Computed values

compound; symmetry; system; functional; result
DyBi2O4Cl; P4/mmm; -; r2SCAN meta-GGA; formation enthalpy -2.2 eV per atom
rhombohedral scandium indium selenide (ScInSe2); R-3m, #166; temperature: 600, bands: hse06, carriers: holes, doping: 19; phonons at Γ and the response to a field (r2SCAN+rVV10); "low-frequency dielectric constant used as input to AMSET 40.7; effective polar phonon energy 19 meV"